Crystal & Space group & System & Theory & Photon energy at which the absorption coefficient reaches 10 μm⁻¹ [eV] & 589 nm reflectivity [%] & Real refractive index (589 nm) & Extinction coefficient at 589 nm & Real refractive index (193 nm) & Extinction coefficient at 193 nm & experiment \\
\hline
chalcopyrite AgAlSe$_2$ & - & +1% uniaxial strain along [001], other dimensions held & HSE03 & 3.555 & 20.66 & 2.667 & 0.017 & 2.376 & 1.450 & unstrained AgAlSe2 (chalcopyrite, I-42d): refractive index = 2.47 \\
AuGa2PSe2 & I-4m2 & - & TASK & 1.845 & 26.33 & 2.990 & 0.559 & 2.310 & 1.706 & - \\